- half-Heusler DyPtSb: r²SCAN m$_e$* 0.07 m_0
- CaNbO3 (P-1): r²SCAN m$_e$* 3.00 m_0
- KBiSn$_2$Br$_8$ (P2/m): r²SCAN+rVV10 m$_e$* 0.49 m_0
- RaFeOsO$_6$ (P312): r²SCAN+U m$_e$* 1.90 m_0
- CaNi$_2$O$_4$ (P-1): r²SCAN+U m$_e$* 1.60 m_0
- Sr2AlVO6 (Fm-3m): r²SCAN m$_e$* 1.50 m_0
- Tb$_2$Hf$_2$O$_5$S$_2$ (I4/mmm): r²SCAN m$_e$* 0.57 m_0
- Sr$_3$MoO$_6$ (C2/m): r²SCAN m$_e$* 1.20 m_0
- C16H9MnO6 (P-1): r²SCAN+rVV10 m$_e$* 4.50 m_0
- Ba$_2$MnPoO$_6$ (Fm-3m): r²SCAN+U m$_e$* 0.27 m_0
- BaLaInSe$_4$ (P2$_1$/m): r²SCAN+rVV10 m$_e$* 0.54 m_0
- RaSr$_2$S$_3$ (P-3m1): r²SCAN+rVV10 m$_e$* 0.45 m_0
- Ag$_2$IrF$_6$ (C2/m): r²SCAN m$_e$* 6.10 m_0
- BaAs$_2$S$_4$ (Cc): r²SCAN+rVV10 m$_e$* 0.92 m_0
- C6H4N4O3Zn (P21/c): r²SCAN+rVV10 m$_e$* 6.80 m_0
- C$_4$H$_{12}$N$_{10}$O$_8$ (P-1): r²SCAN+rVV10 m$_e$* 6.90 m_0
- NaAc$_4$AuO$_8$ (Cmmm): r²SCAN m$_e$* 0.85 m_0
- CeScI6 (P-31m): r²SCAN+rVV10 m$_e$* 11.00 m_0
- CuSeO$_3$ (C2/m): r²SCAN+rVV10 m$_e$* 4.10 m_0
- Rb$_2$NaIrH$_6$ (Fm-3m): r²SCAN m$_e$* 0.56 m_0
- Rb$_3$LaDy$_2$Te$_6$ (C2/m): r²SCAN+rVV10 m$_e$* 0.53 m_0
- Na$_2$Li$_2$MnO$_4$ (C2/m): r²SCAN+U m$_e$* 2.90 m_0
- CaSb$_2$O$_4$ (C2/m): r²SCAN+rVV10 m$_e$* 1.10 m_0
- AgCrHfSe$_4$ (Imma): r²SCAN m$_e$* 0.75 m_0